Computed values

At the r2SCAN+rVV10 level, an orthorhombic (Pca2_1) ZrO$_2$(001) ferroelectric capacitor with W(110) electrodes at zero bias (8 cation planes thick, bcc W strained to fit the film, abrupt single-domain model, polarization counted from cubic fluorite, with 1/2 O removed and 1/2 F added for each outermost cation at its top interface, polarized away from the top interface, at the interface that the polarization points away from) (remark: not checked against measurements) shows a number of contacts from film F to electrode W, normalized by interface area of 3.8 per nm², a smallest interatomic separation between film-side F and electrode-side W of 2.08 Å, a mean contact distance between the film's fluorine and the electrode's tungsten atoms of 2.12 Å, a number of contacts from film O to electrode W, normalized by interface area of 7.5 per nm², a smallest interatomic separation between film-side O and electrode-side W of 2.09 Å and a mean contact distance between the film's oxygen and the electrode's tungsten atoms of 2.16 Å.